* Fe2Sb3 in R-3c, -1.5% equibiaxial strain in (0001): r2SCAN+rVV10 net magnetization 0.82 Bohr magnetons per atom
* MnZn2InN in P4/mmm, fixed MnCo2InN cell: vdW-DF2 net magnetization 0.45 Bohr magnetons per atom
* C20H16Br4FeS8Se8 in P-1: optB88-vdW net magnetization 0.08 Bohr magnetons per atom
* Ru7Co in R-3m: AM05 net magnetization 0.20 Bohr magnetons per atom